Computed values

[SCAN] Li5Sn2 (R-3m) (remark: doubtful: it includes the strain energy of another functional's geometry): E_f = -0.44 eV atom⁻¹; vs experiment: formation enthalpy = -282 kJ/mol (δ)
[r2SCAN] osbornite (titanium(III) nitride), (001) surface, 6.3 Å thin film: density of states N(E) averaged over approximately E_F ± 0.2 eV = 0.372 states/eV per atom
[PBEsol] AlIn2NSb2 (100) (No. 119), 4.1 Å thin film: WF = 4.45 eV
[PET-OMat-S (machine-learned potential)] CoRuSi2 (No. 4): G_Hill = 94.81 GPa, E_VRH = 246.3 GPa, Hill-averaged Poisson ratio = 0.299, polycrystalline longitudinal sound velocity = 6.682 km/s, aggregate shear-wave velocity V_S = 3.580 km/s, θ_D from the mean sound velocity = 518.0 K
[PBE] cinnabar mercury(II) telluride (10-10), 6.9 Å thin film: mean nearest-neighbour (NN) spacing = 2.746 Å, film thickness t from the outermost nuclear positions = 4.471 Å, closest atom–atom distance = 2.683 Å
[PBEsol] α-gallium mononitride (10-10), 11.0 Å thin film: surface formation energy = 1.77 J/m^2
[PBEsol] Ga3P2Sb (010) (No. 44), 18.2 Å thin film (remark: doubtful: it includes the strain energy of another functional's geometry): surface formation energy = 0.85 J/m^2
[HSE06] Al5PAs3Sb (No. 8): calculated largest gap near E_F = 1.169 eV, calculated energy gap between occupied and unoccupied states = 1.169 eV
[r2SCAN] BiAuPb3Ag3 (No. 25): calculated electronic band gap = 0.00 eV
[PBE] scheelite-type lead tungsten oxide (001), 8.9 Å thin film: EA = 3.84 eV
[PBEsol] Hg2Mg, (001)-oriented slab, ca. 14 Å thick, in the ordered crystal's own setting, outermost Hg sites occupied by Cd: calculated electronic band gap = 0.00 eV
[PBE] Li9Al4 (P-1), Fe substituting for Al (site 2 of 2), 1 in 8: lattice constant a = 4.470 Å, lattice constant b = 5.312 Å, lattice parameter c = 9.604 Å, average distance from the impurity site to the 14 nearest atoms = 2.921 Å, volumetric strain based on volume per atom = -0.780 %
[EAM (force field)] B33 NiZr (110) (No. 63), 9.4 Å thin film: surface formation energy = 2.37 J/m^2
[PBE] Ti8C5 (No. 166), P-on-C substitution (site 3 of 3), 5% P substitution: lattice constant a = 6.162 Å, lattice parameter c = 15.10 Å, average distance from the impurity site to the 6 nearest atoms = 2.323 Å, volumetric strain based on volume per atom = 2.443 %
[PBE0@PBE] CdZnS2 (P-4m2): calculated electronic band gap = 3.06 eV
[PBE] InH2F (No. 123), Cd-on-In substitution, 1 in every 8 substituted: density of states N(E) averaged over approximately E_F ± 0.4 eV = 0.067 states/eV per atom